Calculations on FeRhAl2 [P4/mmm] with PBEsol yield a density of 7.191 g/cm³, a mean distance to the nearest neighbour of 2.493 Å, a lattice constant a of 2.903 Å, a lattice constant c of 5.827 Å and a mean distance from the Rh site to its 8 nearest neighbours of 2.569 Å.
Calculations on orthorhombic CdBe4S3Te2 [Imm2] with PBEsol yield a density of 4.355 g/cm³, a mean distance to the nearest neighbour of 2.242 Å, a lattice constant a of 3.722 Å, a lattice constant b of 3.774 Å, a lattice constant c of 27.14 Å and a mean distance from the Be site to its 4 nearest neighbours of 2.251 Å.
With PBEsol, we obtain for HfWV2Si4 [Pmm2] a density of 8.314 g/cm³, a mean distance to the nearest neighbour of 2.536 Å, a lattice constant a of 3.075 Å, a lattice constant b of 7.833 Å, a lattice constant c of 4.780 Å and a mean distance from the V site to its 12 nearest neighbours of 2.734 Å.
Calculations on orthorhombic Ru5Ga3 [Cmmm] with r²SCAN yield a density of 10.79 g/cm³, a mean distance to the nearest neighbour of 2.597 Å, a lattice constant a of 6.021 Å, a lattice constant b of 8.544 Å, a lattice constant c of 4.274 Å and a mean distance from the Ru site to its first shell of neighbours of 2.738 Å.
Calculations on rhombohedral In3B5P6As2 [R3m] with PBEsol yield a density of 4.797 g/cm³, a mean distance to the nearest neighbour of 2.201 Å, a lattice constant a of 3.204 Å, a lattice constant c of 85.74 Å and a mean distance from the B site to its 4 nearest neighbours of 1.975 Å.
With HSE06, we obtain for Na2MoOCl5 [I4mm] a density of 2.107 g/cm³, a mean distance to the nearest neighbour of 2.341 Å, a lattice constant a of 7.061 Å, a lattice constant c of 10.60 Å and a mean distance from the Na site to its 12 nearest neighbours of 3.663 Å.
Calculations on monoclinic Pb5CdSn2Te8 [Cm] with r²SCAN yield a density of 7.480 g/cm³, a mean distance to the nearest neighbour of 3.171 Å, a lattice constant a of 29.84 Å, a lattice constant b of 4.553 Å, a lattice constant c of 7.899 Å and a β of the conventional cell of 95.23 °.
With PBEsol, we obtain for tetragonal FeCo2Al3 [I4/mmm] (ordered, space group I4/mmm, 56% unlike pairs) a density of 6.237 g/cm³, a mean distance to the nearest neighbour of 2.442 Å, a lattice constant a of 3.996 Å and a lattice constant c of 16.98 Å.
With r²SCAN, we obtain for orthorhombic Ti2ZrTaW4Si4 [Amm2] a density of 11.04 g/cm³, a mean distance to the nearest neighbour of 2.556 Å, a lattice constant a of 8.685 Å, a lattice constant b of 5.015 Å, a lattice constant c of 8.392 Å and a mean distance from the Ti site to its 15 nearest neighbours of 2.965 Å.
With PBEsol, we obtain for tetragonal CoFe6Ni7 [P4/mmm] a density of 8.928 g/cm³, a mean distance to the nearest neighbour of 2.456 Å, a lattice constant a of 2.456 Å, a lattice constant c of 24.81 Å and a mean distance from the Co site to its 12 nearest neighbours of 2.456 Å.
With PBEsol, we obtain for monoclinic Cd3Ge5Se2Te6 [Cm] a density of 6.664 g/cm³, a mean distance to the nearest neighbour of 2.830 Å, a lattice constant a of 7.272 Å, a lattice constant b of 4.156 Å, a lattice constant c of 26.88 Å and a β of the conventional cell of 94.93 °.
Calculations on orthorhombic Nb5VCoAg [Pmm2] with r²SCAN yield a density of 8.640 g/cm³, a mean distance to the nearest neighbour of 2.550 Å, a lattice constant a of 5.084 Å, a lattice constant b of 5.103 Å, a lattice constant c of 5.054 Å and a mean distance from the Ag site to its 12 nearest neighbours of 2.857 Å.